First-principles data

crystal	symmetry	system	theory	remark	result
Fe5PtCoNi3	P4mm, no. 99	+1.6% equibiaxial strain in (001), other strain components zero	MGGAC	-	calculated band gap Eg 0.00 eV
AlSiTe3	C2/m, no. 12	at the lattice parameters of InSiTe3	HSE06+D3(BJ)	-	calculated band gap Eg 1.67 eV
Ba2CoAgN2	Pmmm	-	PBEsol	-	density of states N(E) averaged over approximately EF ± 0.4 eV 0.496 states/eV per atom; highest spin magnetic moment among all atomic sites 0.896 Bohr magnetons
Pb3HfTiMnO9	P3m1, no. 156	-	mTASK	-	net spin moment 0.20 μ_B/atom
C26H26Br2N2Se3	P-1, no. 2	-	HISS	-	calculated band gap Eg 1.53 eV
Zr2TiVS8	P-3m1, no. 164	under 1 GPa pressure	SevenNet-0+D3(BJ) (machine-learned potential)	-	mean atomic volume 18.9 Å³/atom
Cd3Pb3S2Se4	P3m1, no. 156	-	LDA	doubtful: it includes the strain energy of another functional's geometry	E_form -0.39 eV/atom
Li7TaO6	R3	+0.5% biaxial strain in the (10-10) plane	HSE06	-	mean atomic volume 9.2 Å³/atom
tricalcium divanadate (Ca3V2O8)	C2/m, no. 12	-	r²SCAN	-	shortest V–neighbor distance in the first coordination shell 1.684 angstrom; longest V bond length in the first coordination shell 1.731 angstrom
KPN2	Fd-3m, no. 227	-	mBEEF	doubtful	directional harmonic mean hole mass ⟨1/mh*⟩⁻¹ 0.714 mₑ
ordered CuInTe1.5S0.5	C2, no. 5	-	HSE06	-	mean atomic volume 28.1 Å³/atom
HfMnAg	I4mm	-	PBEsol	-	lowest zone-centre optic mode frequency (negative when imaginary) 137.2 1/cm
ordered In0.6Al0.4As0.4Sb0.6	Cm, no. 8	+1% equibiaxial strain in (001)	HSE06	-	mean atomic volume 30.2 Å³/atom
YIrGe2	Cmcm, no. 63	-	HSE06	-	density of states N(E) averaged over approximately EF ± 0.2 eV 0.342 states/eV per atom
MnPt3Ni4	P4/mmm, no. 123	-0.5% equibiaxial strain in (001)	r²SCAN	not the ground state	density of states N(E) averaged over approximately EF ± 0.2 eV 0.792 states/eV per atom; spin polarization around the Fermi energy -56.05 %; highest spin magnetic moment among all atomic sites 3.784 Bohr magnetons; μ_orb of the most magnetic element 0.010 Bohr magnetons; elastic strain energy 0.432 meV/atom; mean biaxial stress (tension positive) -0.990 GPa
Zr2Nb2Ge3	C2/m, no. 12	-	BEEF-vdW	-	density of states N(E) averaged over approximately EF ± 0.2 eV 0.443 states/eV per atom